compound, symmetry, case, theory, result
hexagonal B2Nb, -, -, PBEsol+DMFT, largest long-lived d-shell local moment in the paramagnetic state 0.003 Bohr magnetons; largest instantaneous d-electron local moment 1.678 Bohr magnetons
RhTaZr2, P4/mmm, -, PBEsol+DMFT, largest long-lived d-shell local moment in the paramagnetic state 0.047 Bohr magnetons; largest instantaneous d-electron local moment 1.218 Bohr magnetons; QP mass enhancement 1.018
Sc2NbZn, P4/mmm, -, PBEsol+DMFT, largest long-lived d-shell local moment in the paramagnetic state 0.144 Bohr magnetons; largest instantaneous d-electron local moment 1.802 Bohr magnetons; QP mass enhancement 1.053
TiTaN, P4/nmm, -, PBEsol+DMFT, largest long-lived d-shell local moment in the paramagnetic state 0.053 Bohr magnetons; largest instantaneous d-electron local moment 1.455 Bohr magnetons; QP mass enhancement 1.062
GaIrMnRu, R3m, "neutral V_Mn, 32-atom supercell", PBEsol+DMFT, largest long-lived d-shell local moment in the paramagnetic state 3.179 Bohr magnetons; largest instantaneous d-electron local moment 3.430 Bohr magnetons
B20 RuSi, -, "Li_Si, sublattice concentration 1/16", PBEsol+DMFT, largest long-lived d-shell local moment in the paramagnetic state 0.087 Bohr magnetons; largest instantaneous d-electron local moment 1.432 Bohr magnetons
Fe3ZnAl4, P4/mmm, "neutral Zn-on-Fe antisite (site 2 of 3), 32-atom cell", PBEsol+DMFT, largest long-lived d-shell local moment in the paramagnetic state 0.987 Bohr magnetons; largest instantaneous d-electron local moment 1.863 Bohr magnetons
FeSb3Zr5, P6_3/mcm, -, PBEsol+DMFT, largest long-lived d-shell local moment in the paramagnetic state 1.150 Bohr magnetons; largest instantaneous d-electron local moment 2.030 Bohr magnetons
Fe2MnNi(11-20) surface, R-3m, 3.6 Å thick film, PBEsol+DMFT, largest long-lived d-shell local moment in the paramagnetic state 3.734 Bohr magnetons; largest instantaneous d-electron local moment 3.855 Bohr magnetons
Ba2CoGa4Ni, P-1, -, PBEsol+DMFT, largest long-lived d-shell local moment in the paramagnetic state 0.277 Bohr magnetons; largest instantaneous d-electron local moment 1.410 Bohr magnetons; QP mass enhancement 1.231
FeZr, Pm-3m, "neutral Fe_Zr, 32-atom supercell", PBEsol+DMFT, largest long-lived d-shell local moment in the paramagnetic state 2.597 Bohr magnetons; largest instantaneous d-electron local moment 2.818 Bohr magnetons
Al5V4, I4/mmm, -, PBEsol+DMFT, largest long-lived d-shell local moment in the paramagnetic state 0.243 Bohr magnetons; largest instantaneous d-electron local moment 1.905 Bohr magnetons; QP mass enhancement 1.283
AlCo2Mn, Fm-3m, -, PBEsol+DMFT, largest long-lived d-shell local moment in the paramagnetic state 3.192 Bohr magnetons; largest instantaneous d-electron local moment 3.425 Bohr magnetons
Al5CoIr4, P4/mmm, "Cu_Co, sublattice concentration 1/4", PBEsol+DMFT, largest long-lived d-shell local moment in the paramagnetic state 0.384 Bohr magnetons; largest instantaneous d-electron local moment 1.379 Bohr magnetons
BaF8Fe2, C2, -, PBEsol+DMFT, largest long-lived d-shell local moment in the paramagnetic state 4.803 Bohr magnetons; largest instantaneous d-electron local moment 4.821 Bohr magnetons
BaNiO3, P63mc, "W substituting for Ni, 1 in 6", PBEsol+DMFT, largest long-lived d-shell local moment in the paramagnetic state 1.754 Bohr magnetons; largest instantaneous d-electron local moment 1.844 Bohr magnetons